First-principles data

Task: estimate the DFT-r2SCAN result for BaGa2Sn6 (P4/mmm, no. 123).
Answer: quadrupole coupling size (Ga) 4.73 MHz and highest NQR line (Ga) 2.37 MHz

Q: What does DFT-r2SCAN give for BaAuGa3 (I4mm, no. 107)?
A: The colour CIELAB (L*) is 80, the colour CIELAB (a*) is 5, the colour CIELAB (b*) is 5 and the colour CIELAB (C*) is 7.